Calculated properties

(101) surface of α-cristobalite SiO2 with a single-silanol density of 4.9 nm⁻², C atom (in C2H6GaO3; bonded to 2 H, O and Ga) of the adsorbed product of the step O-GaMe2* + O3 → O-GaMe(CH2-OOOH)* (earlier: GaMe3 binds at O-H and loses Me as CH4), coverage 0.61 per nm² / HSE06 ΔSCF on r2SCAN+rVV10 geometries (remark: its lab check passed, but had no case like this; the product may have lower forms) / C 1s XPS peak position on a binding-energy scale zeroed at the adsorbate-free surface's vacuum level and calibrated with one measured line: 290.82 eV
N dangling bond bonded to two Si, close to the interface of Si3N4 on polar GaN faces, 2.7 Å into the amorphous Si3N4 from interface 1, the Ga face, (0001), of GaN against Si3N4, total charge 0, reaction: N-H + H′2 → N-H′ + HH′ / RPBE (remark: one path at one site in one model; the bonds that change differ from those named; more than one step, with one saddle converged; not checked against measurements) / saddle-point energy measured from the neutral passivated site and a gas-phase H2 molecule at infinite separation: 2.45 eV